First-principles data

- orthorhombic CsRb2CuCl5 (#72): r2SCAN+rVV10 magnetisation 0.043 T
- trigonal AmMg2FeH8 (#164): DFT (r2SCAN) volume 9.0 Å³/atom